1. YSb3O9 in P21/m: r²SCAN rms displacement at 298 K (O, a) 0.074 Å, rms displacement at 298 K (O, b) 0.073 Å, rms displacement at 298 K (O, c) 0.079 Å
2. BaCuTiS$_{3}$ in Cmcm: r²SCAN rms displacement at 298 K (Ba, a) 0.082 Å, rms displacement at 298 K (Ba, b) 0.095 Å, rms displacement at 298 K (Ba, c) 0.113 Å, rms displacement at 298 K (Cu, a) 0.106 Å, rms displacement at 298 K (Cu, b) 0.100 Å, rms displacement at 298 K (Cu, c) 0.098 Å
3. LaPdSbO$_{6}$ in P312: r²SCAN rms displacement at 298 K (La, c) 0.066 Å, rms displacement at 298 K (La, perpendicular to c) 0.082 Å, rms displacement at 298 K (Pd, c) 0.069 Å, rms displacement at 298 K (Pd, perpendicular to c) 0.056 Å, rms displacement at 298 K (Sb, c) 0.070 Å, rms displacement at 298 K (Sb, perpendicular to c) 0.059 Å
4. melilite-type Eu$_{2}$MgSi$_{2}$O$_{7}$: r²SCAN rms displacement at 298 K (O, c) 0.086 Å, rms displacement at 298 K (O, perpendicular to c) 0.100 Å